{"formula": "trigonal Sr₃MnSn₂O₉", "sg": "P-3m1", "xc": "HSE06 hybrid DFT", "theoretical E_gap [eV]": 2.6}
{"formula": "tetragonal Sr₂Al₇Ge", "sg": "P4mm", "xc": "r2SCAN meta-GGA", "theoretical E_gap [eV]": 0.0}
{"formula": "LiHfSnS4", "sg": "Imma", "xc": "HSE06 hybrid DFT", "theoretical E_gap [eV]": 0.0}
{"formula": "TlRe3S4Cl2", "sg": "P-1", "xc": "HSE06 hybrid DFT", "theoretical E_gap [eV]": 2.5}
{"formula": "hexagonal Y₄AlN₃", "sg": "P6₃/mmc", "xc": "HSE06 hybrid DFT", "theoretical E_gap [eV]": 0.0}
{"formula": "rhombohedral Li₃BaMnN₃", "sg": "R-3", "xc": "HSE06 hybrid DFT", "theoretical E_gap [eV]": 2.2}
{"formula": "trigonal Na₂PbF₆ (sodium hexafluoroplumbate(IV))", "sg": "P-31m", "xc": "HSE06 hybrid DFT", "theoretical E_gap [eV]": 5.7}
{"formula": "monoclinic GaH₂P₃O₁₀·2H₂O", "sg": "P2/c", "xc": "HSE06 hybrid DFT", "theoretical E_gap [eV]": 7.5}